First-principles data

| formula | space group | system | theory | ionization potential (IP) [eV] |
|---|---|---|---|---|
| orthorhombic titanium oxybromide(001) | Pmmn, #59 | top layer Br, then Ti, from the bulk band edges | r2SCAN+U+rVV10 | 5.9 |
| delafossite silver ferrite(01-12) | R-3m, #166 | top layer O, then AgFe, from the bulk band edges | r2SCAN+U | 5.6 |